First-principles data

a-HfO₂ functionalized with OH at 6.7 groups/nm², Cl atom (bonded to Hf of the surface) of reacted GeCl4 (split into Cl3Ge (on O) and Cl (on Hf)), surface coverage 0.84 nm⁻² by PBEsol ΔSCF on r2SCAN+rVV10 geometries (remark: its lab check passed, but had no case like this; one small patch, and a learned potential made the glass; other products may be lower) => Cl 2p3/2 BE (vs. E_vac of the adsorbate-free surface, one-point calibration to experiment) 202.79 eV